* iridium (space group Fm-3m), cleavage along a (111) plane doped with Ag at Ir sites, 3.91 Ag per nm² or 1 per 4 primitive cells of the plane, neutral cell, cut between atomic planes 2.22 Å apart: DFT (r2SCAN) (remark: not checked against measurements) change in work of separation per Ag solute atom vs. the undoped crystal, without surface relaxation -0.82 eV, σ_max of the rigid traction–separation curve 36.9 GPa, relative change in peak traction with respect to the pure crystal -13.0 %
* α-quartz SiO2(10-10) with 7.6 vicinal silanols per nm², after adsorbing 6.1 HF per nm², removal of one surface atom as H2O(g), 1.31 nm² cell: rev-vdW-DF2//r²SCAN+rVV10 (remark: not checked against measurements; an upper bound) removal energy at the easiest site found, with any ligands taken from the surface 0.68 eV
* hafnium oxide (space group Pca21), silicon-for-hafnium substitution next to a magnesium-for-hafnium substitution (Si(Hf)–Mg(Hf)), charge -1, spin 1/2, about C1 symmetry, nucleus: O with 1 Mg at 2.03 Å and 2 Hf at 2.04 to 2.11 Å, 2.98 Å from the atom with the most spin: DD-PBE0 on HSE06 geometries (remark: this charge is never the stable one; the electron may be partly the host's own) ¹⁷O isotropic hyperfine coupling constant -4.51 MHz, ¹⁷O dipolar hyperfine coupling T (A∥ = a_iso + 2T) -3.47 MHz, CQ(¹⁷O) 1.39 MHz, ∫(ρ↑ − ρ↓) dV over the atom's Voronoi cell 0.019 electrons
* α-alumina (space group R-3c), cobalt-for-aluminum substitution (Co(Al)), charge -1, spin 3/2, about C3 symmetry, nucleus: Al with 6 O at 1.81 to 1.99 Å, 3.18 Å from the atom with the most spin, mean of 3 alike: r²SCAN on HSE06 geometries (remark: the isotropic part lacks core polarization) a_iso(²⁷Al) -0.26 MHz, ²⁷Al dipolar hyperfine coupling b (A∥ = a_iso + 2b) 0.58 MHz
* loss of one H atom from adsorbed CH3CH(CH3)OH to the Ru(0001) surface, leaving CH3CH(CH2)OH* and H*, at a fluorine precoverage of 11.8 atoms per nm², 1.02 nm² cell: optB88-vdW//rev-vdW-DF2 (remark: the same calculation in rev-vdW-DF2 missed its lab check on clean surfaces' barriers; the barrier may be too high, as the path starts above the reactants' lowest state) reaction barrier measured from the adsorbed reactant 1.62 eV, transition-state energy relative to that on the clean surface, both referenced to the gas phase 0.19 eV
* beta-silicon carbide, missing silicon atom next to a boron-for-silicon substitution (V(Si)–B(Si)), 3C polytype, charge -1, spin 1, about Cs symmetry, nucleus: B with 4 C at 1.66 to 1.79 Å, part of the defect, 4.96 Å from the atom with the most spin: r²SCAN on HSE06 geometries (remark: the ground state is unsure; may be spin-contaminated; in a test radical the isotropic part was over 25% off the all-electron value) isotropic ¹¹B hyperfine coupling constant 8.26 MHz, dipolar hyperfine coupling T of ¹¹B (A∥ = a_iso + 2T) -0.62 MHz
* hexagonal La2O3 (space group P-3m1), Al on La's site next to Y on La's site, charge +1, spin 1/2, about C1 symmetry, nucleus: Y with 7 O at 2.25 to 2.61 Å, part of the defect, 2.47 Å from the atom with the most spin: DD-PBE0 on HSE06 geometries (remark: a lower, rearranged state exists) ∫(ρ↑ − ρ↓) dV over the atom's Voronoi cell -0.009 electrons
* clean Rh(100) surface after uptake of 10.5 S atoms/nm², 1.15 nm² cell: RPBE//r²SCAN+rVV10 (remark: a rebuilt layer, which a real surface needn't reach; r2SCAN+rVV10 missed its lab check on level shifts; r2SCAN+rVV10's magnetism here may be an artefact) surface work function 5.13 eV, ΔWF vs. unmodified surface 0.21 eV
* (CH3)3CN ligand loss, Mo((CH3)3CN)2(N(CH3)2)2(ads) → Mo((CH3)3CN)(N(CH3)2)2(ads) + (CH3)3CN(ads), on Mo(110) with 24.0 B atoms/nm² preadsorbed, 1.75 nm² cell: rev-vdW-DF2 (remark: this method missed its lab check on clean surfaces' barriers; the saddle has no imaginary mode on a rigid slab; the surface itself rearranges; the search may have missed a lower arrangement of the layer; DFT didn't follow the whole path) reaction barrier measured from the adsorbed reactant 1.28 eV
* amorphous Al2O3 on amorphous InGa3Zn2O8, Al atom (bonded to 5 O at 1.80 to 1.99 Å; 3.2 Å from the defect's centre; 0.1 Å into the amorphous InGa3Zn2O8 from the interface) at an O vacancy with added S (charge +2; 1.4 Å into the amorphous InGa3Zn2O8 from the interface) in a stack: HSE06 ΔSCF (remark: atoms' shifts narrowly missed their lab check; one small model of the interface; includes a wider rearrangement of the stack; an unsure alignment; atoms move off their sites; the frozen core made Al's shifts 12% off in test molecules) XPS binding-energy shift of Al 2p from the same atom's defect-free value 1.12 eV
* IGZO (space group P2/m), lithium-for-zinc substitution next to a lithium-for-zinc substitution (Li(Zn)–Li(Zn)), with its cations ordered, net spin 0 μB at charge 0 and 1 μB at charge -1, in a metastable form at charge -1: hybrid DFT (HSE06) (remark: one vibration describes it poorly; from an extrapolated curve; such values missed their lab check) Huang–Rhys factor for lattice relaxation after the charge-state change -1 → 0, evaluated in charge state 0 27, Huang–Rhys factor for lattice relaxation after the charge-state change 0 → -1, evaluated in charge state -1 99
* free-standing ZrO2(111) (cubic P-43m parent phase, thickness of 5 cation layers), at -4.5% biaxial strain, bare, held to its symmetry: PBEsol on r²SCAN+rVV10 geometries (remark: not checked against measurements) E_bulk(parent crystal, same strain) − E_bulk(monoclinic P21/c, unstrained) 189.6 meV per cation